gas-phase conversion of Ir(CH3O)2F4 to Ir(CH3O)3F3 via protonolysis by CH3OH with release of HF by PW6B95-D3(BJ)//ωB97X-D3(BJ) (remark: the same calculation in ωB97M-V missed its lab check on transition metals' reaction enthalpies; strong spin-orbit coupling is left out) -> reaction enthalpy at 298 K -30.4 kJ/mol
hexagonal La2O3 (space group P-3m1), Zr on La's site next to interstitial H, charge +2, C1 symmetry, local vibrational mode: the 2nd highest of 3 found about its light atoms, a bend or wag of H across its bond to O by DFT (r2SCAN) (remark: the structure may be metastable in r2SCAN; further local modes may be missing) -> share of the mode's kinetic energy (on the defect's H) 0.98, angle of the motion from the c axis (for the defect's H) 81 degrees
amorphous Ga-Zn mixed oxide with a molar Ga-to-Zn ratio of 2:1, O atom (bonded to 3 Ga; 2.76 Å from the defect) at an O vacancy holding one H (charge -1; as H on metal; the missing O was bonded to 2 Ga and 1 Zn; nearest metals Ga at 1.4 Å, Zn at 1.8 Å, Ga at 2.2 Å, Ga at 3.1 Å and Ga at 3.2 Å) by DFT (r2SCAN) (remark: such values missed their lab check; a learned potential made the glass; metals trap two of the electrons) -> quadrupole coupling C_Q of ¹⁷O 6.10 MHz, field-gradient asymmetry η 0.08
NbAs (space group I41md, #109), freestanding 1.13-nm-thick (112)-oriented thin film, 10 atomic layers, unlike faces with the top one Nb-terminated, with 3.2 N atoms/nm² adsorbed in an ordered layer on the top face by DFT (r2SCAN) (remark: magnetic here, unlike the bulk, perhaps spuriously) -> height of N above the film's highest atom 1.17 Å, shortest distance from adsorbed N to Nb 1.90 Å
polar Pca2₁ phase of Hf0.75Zr0.25O2 with 3.12 cat.% Ti, stress-free, one quasi-random Hf23Zr8TiO64 cell by DFT (r2SCAN) -> mean static permittivity (at fixed strain) 24.0, static permittivity along the long axis a (at fixed strain) 20.8, static permittivity along b (at fixed strain) 26.3, static permittivity along the polar axis c (at fixed strain) 24.9
TaB2 (space group P6/mmm), Hf migration by the vacancy mechanism, on Ta's site, paired with a vacancy of Ta by RPBE on r2SCAN geometries (remark: the same calculation in r2SCAN missed its lab check) -> activation energy of diffusion at a fixed vacancy concentration 6.18 eV
Ti2N (space group P42/mnm, #136), Sb dissolved, rich limits set by the pure elements or spontaneous vacancies, ignoring other compounds by PBEsol on r2SCAN geometries (remark: the same calculation in r2SCAN missed its lab check; may not be converged with the cell's size; this route is in doubt) -> equilibrium activation energy of diffusion by Ti vacancies, from its most stable site (Ti-rich) 4.48 eV, equilibrium activation energy of diffusion by Ti vacancies, from its most stable site (N-rich) 2.27 eV
zinc blende CdS (space group F-43m, #216), Bi_S defect by hybrid DFT (HSE06) (remark: not checked against measurements) -> emission width at 300 K (hole capture at charge -1) 0.35 eV